Calculated properties

Q: What does DFT-r2SCAN give for Al2 Cu1 Ti2 (R3m) (+2% uniaxial strain along [0001])?
A: The length of lattice vector a is 2.863 angstrom, the lattice parameter c is 33.61 angstrom, the calculated density is 4.453 g/cm3, the mean nearest-neighbour (NN) spacing is 2.728 angstrom, the smallest first-neighbour distance of aluminum is 2.603 angstrom and the largest Al–ligand distance in the first coordination shell is 2.882 angstrom.

Q: What does DFT-r2SCAN give for Sn3 Ti5 (P6₃/mcm)?
A: The length of lattice vector a is 8.046 angstrom, the lattice parameter c is 5.427 angstrom, the calculated density is 6.499 g/cm3 and the mean nearest-neighbour (NN) spacing is 2.745 angstrom.
Measurements on it find a = 8.04, c = 5.45 Å (D8_8).

Task: estimate the DFT-r2SCAN result for ScTi2VO6 (R3).
Answer: length of lattice vector a 5.162 angstrom, lattice parameter c 14.03 angstrom, calculated density 4.427 g/cm3 and mean nearest-neighbour (NN) spacing 1.982 angstrom

Q: What does DFT-r2SCAN give for Al3 Se2 Te2 (C2/m) (+0.75% biaxial strain in the (100) plane)?
A: The length of lattice vector a is 12.71 angstrom, the b is 3.883 angstrom, the lattice parameter c is 6.872 angstrom, the calculated density is 4.896 g/cm3, the mean nearest-neighbour (NN) spacing is 2.612 angstrom and the smallest first-neighbour distance of aluminum is 2.538 angstrom.

Task: estimate the DFT-PBEsol result for Be1 Li2 Si1 Te4 (P1) (+1.5% biaxial strain in the (001) plane).
Answer: length of lattice vector a 7.353 angstrom, b 7.436 angstrom, lattice parameter c 8.757 angstrom, calculated density 4.058 g/cm3, mean nearest-neighbour (NN) spacing 2.462 angstrom and smallest first-neighbour distance of beryllium 2.261 angstrom

Q: What does DFT-PBEsol give for Mn1 Ta1 Ti2 (I4/mmm)?
A: The length of lattice vector a is 4.249 angstrom, the lattice parameter c is 13.30 angstrom, the calculated density is 9.174 g/cm3 and the mean nearest-neighbour (NN) spacing is 2.638 angstrom.

Q: What does DFT-PBEsol give for Fe1 Pd2 Zn1 (I4/mmm) (spins parallel)?
A: The length of lattice vector a is 3.928 angstrom, the lattice parameter c is 7.024 angstrom, the calculated density is 10.24 g/cm3 and the mean nearest-neighbour (NN) spacing is 2.635 angstrom.

Task: estimate the DFT-r2SCAN result for Ba2 Os1 P2 (I4/mmm) (at 4 GPa).
Answer: length of lattice vector a 4.484 angstrom, lattice parameter c 14.13 angstrom, calculated density 6.158 g/cm3, mean nearest-neighbour (NN) spacing 2.575 angstrom, smallest first-neighbour distance of osmium 2.197 angstrom and largest Os–ligand distance in the first coordination shell 2.197 angstrom

Task: estimate the DFT-r2SCAN result for Al1 Hf2 Nb1 (Cmcm).
Answer: length of lattice vector a 6.356 angstrom, b 9.934 angstrom, lattice parameter c 4.889 angstrom, calculated density 10.26 g/cm3 and mean nearest-neighbour (NN) spacing 2.887 angstrom

Q: What does DFT-r2SCAN give for Al2 Cu1 Ni3 (P3m1) (+2.4% biaxial strain in the (11-20) plane)?
A: The length of lattice vector a is 2.672 angstrom, the lattice parameter c is 12.06 angstrom, the calculated density is 6.678 g/cm3, the mean nearest-neighbour (NN) spacing is 2.478 angstrom, the smallest first-neighbour distance of nickel is 2.459 angstrom and the largest Ni–ligand distance in the first coordination shell is 2.672 angstrom.

Q: What does HSE06+D3 give for Au2 Ca1 Ge1 S2 Se2 (C2) (-1.2% biaxial strain in the (100) plane)?
A: The length of lattice vector a is 10.89 angstrom, the b is 6.999 angstrom, the lattice parameter c is 6.366 angstrom, the calculated density is 6.074 g/cm3, the mean nearest-neighbour (NN) spacing is 2.370 angstrom and the smallest first-neighbour distance of gold is 2.312 angstrom.

Q: What does DFT-PBEsol give for Be2 Hg1 Se1 Te3 Zn1 (Pmm2)?
A: The length of lattice vector a is 4.118 angstrom, the b is 8.178 angstrom, the lattice parameter c is 5.932 angstrom, the calculated density is 6.197 g/cm3 and the mean nearest-neighbour (NN) spacing is 2.431 angstrom.

Task: estimate the DFT-r2SCAN result for N4 Ti3 V2 (C2/m) (at 4 GPa).
Answer: length of lattice vector a 9.714 angstrom, b 2.933 angstrom, lattice parameter c 7.343 angstrom, calculated density 5.664 g/cm3, mean nearest-neighbour (NN) spacing 2.018 angstrom and smallest first-neighbour distance of vanadium 1.959 angstrom

Q: What does DFT-PBEsol give for As2 Ga1 In3 Sb2 (Fmm2) (-1.5% biaxial strain in the (001) plane)?
A: The length of lattice vector a is 8.600 angstrom, the b is 8.644 angstrom, the lattice parameter c is 12.58 angstrom, the calculated density is 5.734 g/cm3, the mean nearest-neighbour (NN) spacing is 2.584 angstrom and the smallest first-neighbour distance of indium is 2.641 angstrom.

Q: What does DFT-r2SCAN give for ordered GeS₀.₄Se₀.₆ (I4/mmm)?
A: The length of lattice vector a is 3.915 angstrom, the lattice parameter c is 27.63 angstrom, the calculated density is 5.208 g/cm3 and the mean nearest-neighbour (NN) spacing is 2.690 angstrom.

Q: What does DFT-r2SCAN give for Au4 Ti1 (I4/m) (-2% biaxial strain in the (001) plane)?
A: The length of lattice vector a is 6.403 angstrom, the lattice parameter c is 4.101 angstrom, the calculated density is 16.51 g/cm3, the mean nearest-neighbour (NN) spacing is 2.819 angstrom, the smallest first-neighbour distance of gold is 2.813 angstrom and the largest Au–ligand distance in the first coordination shell is 2.962 angstrom.
In experiments on unstrained Au4 Ti1 (tI10, I4/m), a = 6.485, c = 4.002 Å.

Task: estimate the DFT-r2SCAN result for TiSSe (C2) (I212121 order).
Answer: length of lattice vector a 8.024 angstrom, b 10.29 angstrom, lattice parameter c 5.634 angstrom, calculated density 3.185 g/cm3 and mean nearest-neighbour (NN) spacing 2.314 angstrom

Task: estimate the DFT-r2SCAN result for Ni5GeSi (P4/mmm).
Answer: length of lattice vector a 3.620 angstrom, lattice parameter c 6.134 angstrom, calculated density 8.143 g/cm3, mean nearest-neighbour (NN) spacing 2.327 angstrom, smallest first-neighbour distance of nickel 2.262 angstrom and largest Ni–ligand distance in the first coordination shell 2.713 angstrom

Task: estimate the DFT-PBEsol result for Al3 Co1 Pt1 Ru1 (P4mm) (-1.5% biaxial strain in the (001) plane).
Answer: length of lattice vector a 2.942 angstrom, lattice parameter c 8.792 angstrom, calculated density 9.513 g/cm3, mean nearest-neighbour (NN) spacing 2.507 angstrom, smallest first-neighbour distance of cobalt 2.446 angstrom and largest Co–ligand distance in the first coordination shell 2.942 angstrom

Q: What does DFT-PBEsol give for B2 Dy1 Fe3 (P6/mmm)?
A: The length of lattice vector a is 5.028 angstrom, the lattice parameter c is 2.897 angstrom, the calculated density is 9.206 g/cm3, the mean nearest-neighbour (NN) spacing is 2.192 angstrom, the smallest first-neighbour distance of boron is 2.051 angstrom and the largest B–ligand distance in the first coordination shell is 2.051 angstrom.

Q: What does DFT-r2SCAN give for Zr2CoNi (Amm2) (-3% uniaxial strain along [001])?
A: The length of lattice vector a is 4.111 angstrom, the b is 3.281 angstrom, the lattice parameter c is 9.615 angstrom, the calculated density is 7.685 g/cm3, the mean nearest-neighbour (NN) spacing is 2.635 angstrom and the smallest first-neighbour distance of zirconium is 2.632 angstrom.

Task: estimate the DFT-r2SCAN result for NaCl-type stannous sulfide (at 3 GPa).
Answer: length of lattice vector a 5.721 angstrom, calculated density 5.347 g/cm3, mean nearest-neighbour (NN) spacing 2.861 angstrom, smallest first-neighbour distance of sulfur 2.861 angstrom, largest S–ligand distance in the first coordination shell 2.861 angstrom and dilatation ΔV/V -4.552 %
As measured, SnS (NaCl type, Fm-3m) at ambient pressure has a = 5.8 Å (298 K). As measured, SnS (herzenbergite, Pnma) at ambient pressure has a density of 5.22 g/cm³.

Q: What does DFT-HSE06 give for Ga3Al3Sb2PAs3 (Cm) (+1.5% uniaxial strain along [100])?
A: The length of lattice vector a is 7.198 angstrom, the b is 12.24 angstrom, the lattice parameter c is 7.101 angstrom, the calculated density is 4.460 g/cm3, the mean nearest-neighbour (NN) spacing is 2.461 angstrom and the smallest first-neighbour distance of phosphorus is 2.365 angstrom.

Task: estimate the DFT-r2SCAN result for Cu1 Sb3 Sr2 Zn2 (P6₃/mmc).
Answer: length of lattice vector a 4.520 angstrom, lattice parameter c 24.30 angstrom, calculated density 5.676 g/cm3, mean nearest-neighbour (NN) spacing 2.843 angstrom, smallest first-neighbour distance of zinc 2.710 angstrom and largest Zn–ligand distance in the first coordination shell 2.787 angstrom

Task: estimate the DFT-PBEsol result for manganese(IV) oxide (MnO₂) (Pnnm).
Answer: length of lattice vector a 4.336 angstrom, b 4.412 angstrom, lattice parameter c 2.832 angstrom, calculated density 5.329 g/cm3, mean nearest-neighbour (NN) spacing 1.867 angstrom and smallest first-neighbour distance of manganese 1.867 angstrom
In the lab, MnO2 (phase not stated) shows a density of 5.08 g/cm³.

Q: What does DFT-PBEsol give for Cr2 Se2 Te2 Ti1 (Cm) (-1% uniaxial strain along [100])?
A: The length of lattice vector a is 13.48 angstrom, the b is 3.715 angstrom, the lattice parameter c is 6.660 angstrom, the calculated density is 6.431 g/cm3, the mean nearest-neighbour (NN) spacing is 2.564 angstrom and the smallest first-neighbour distance of titanium is 2.546 angstrom.

Q: What does DFT-r2SCAN give for Ru1 Ta5 W4 (P4/mmm)?
A: The length of lattice vector a is 3.206 angstrom, the lattice parameter c is 16.14 angstrom, the calculated density is 17.43 g/cm3 and the mean nearest-neighbour (NN) spacing is 2.778 angstrom.

Q: What does DFT-r2SCAN give for TaWIr6 (P-6m2) (+1% biaxial strain in the (0001) plane)?
A: The length of lattice vector a is 5.596 angstrom, the lattice parameter c is 4.398 angstrom, the calculated density is 21.14 g/cm3, the mean nearest-neighbour (NN) spacing is 2.724 angstrom, the smallest first-neighbour distance of tantalum is 2.748 angstrom and the largest Ta–ligand distance in the first coordination shell is 2.798 angstrom.

Q: What does DFT-HSE06 give for Mg2SnCdSe4 (C2/m) (-0.75% biaxial strain in the (010) plane)?
A: The length of lattice vector a is 13.29 angstrom, the b is 4.030 angstrom, the lattice parameter c is 6.856 angstrom, the calculated density is 5.469 g/cm3, the mean nearest-neighbour (NN) spacing is 2.767 angstrom and the smallest first-neighbour distance of selenium is 2.710 angstrom.

Task: estimate the DFT-PBEsol result for Fe1 Ir1 O4 (I4₁md).
Answer: length of lattice vector a 6.189 angstrom, lattice parameter c 5.998 angstrom, calculated density 9.022 g/cm3 and mean nearest-neighbour (NN) spacing 1.882 angstrom

Task: estimate the r2SCAN+rVV10 result for Cl1 Co1 Se1 (C2/m).
Answer: length of lattice vector a 12.55 angstrom, b 3.341 angstrom, lattice parameter c 6.001 angstrom, calculated density 5.091 g/cm3, mean nearest-neighbour (NN) spacing 2.323 angstrom and angle between the a and c axes of the conventional cell 116.0 degrees

Task: estimate the DFT-r2SCAN result for Mg1 S2 Sn1 (R-3m) (at 1.5 GPa).
Answer: length of lattice vector a 3.858 angstrom, lattice parameter c 19.40 angstrom, calculated density 4.127 g/cm3, mean nearest-neighbour (NN) spacing 2.696 angstrom and mean distance d_avg of the 6 nearest atoms from the Mg site 2.634 angstrom